Simulation summary

With r2SCAN meta-GGA, we obtain for Ga1 Pd2 Pt3 (010) (space group C2/m) (12.5 Å thick layer) a γ_surf of 1.8 J/m². With r2SCAN meta-GGA, we obtain for As2 Ca1 (010) (space group Pnma) (7.6 Å thick layer) a γ_surf of 0.5 J/m². With r2SCAN meta-GGA, we obtain for Cr1 Rh5 (010) (space group Cmmm) (11.2 Å thick layer) a γ_surf of 2.5 J/m². Calculations on Al3 Cu1 Y2 (010) (space group Cm) (6.6 Å thick layer) with DFT (PBEsol) yield a γ_surf of 1.5 J/m². With DFT (PBEsol), we obtain for Br1 F2 Na1 Sn1 (010) (space group P2_1/m) (6.1 Å thick layer) a γ_surf of 0.2 J/m². Calculations on Cd1 Cu2 S4 Si1 (100) (space group I-42m) (13.5 Å thick layer) with HISS (remark: doubtful: it includes the strain energy of another functional's geometry) yield a γ_surf of 0.9 J/m². With DFT (PBEsol), we obtain for Cd5 O6 Zn1 (010) (space group C2/m) (14.7 Å thick layer) a γ_surf of 1.2 J/m². Calculations on the (110) surface of Zr4Ru (space group I4/m) (11.0 Å film) with PET-OMAD-S (machine-learned potential) yield a γ_surf of 1.7 J/m². With optB88-vdW, we obtain for Al1 Ga1 N1 Sb1 (010) (space group Cc) (3.7 Å thick layer) (remark: doubtful: it includes the strain energy of another functional's geometry) a γ_surf of 0.3 J/m². With HSE06 hybrid DFT, we obtain for the (0001) surface of ZnIr2Sn2 (space group P-3m1) (11.0 Å film) (remark: doubtful: it includes the strain energy of another functional's geometry) a γ_surf of 0.8 J/m². Calculations on Ga1 Ni3 Pt4 (100) (space group I4/mmm) (9.6 Å thick layer) with DFT (PBEsol) yield a γ_surf of 2.2 J/m². Calculations on La3 P1 Se2 (001) (space group Immm) (6.4 Å thick layer) with DFT-LDA (remark: doubtful: it includes the strain energy of another functional's geometry) yield a γ_surf of 0.9 J/m². With HSE06 hybrid DFT, we obtain for N2 Nb1 Y1 (010) (space group Pnma) (4.9 Å thick layer) (remark: doubtful: it includes the strain energy of another functional's geometry) a γ_surf of 2.1 J/m². With SevenNet-l3i5 (machine-learned potential), we obtain for Ba1 Ga2 Ni1 (10-10) (space group R-3m) (7.2 Å thick layer) a γ_surf of 0.6 J/m². With HSEsol, we obtain for the (11-20) surface of BaLaNi2As2 (space group P-3m1) (6.2 Å film) (remark: doubtful: it includes the strain energy of another functional's geometry) a γ_surf of 1.2 J/m². Calculations on Nb3 Ta1 Ti2 (010) (space group P-1) (10.7 Å thick layer) with PET-OMat-S (machine-learned potential) yield a γ_surf of 2.0 J/m².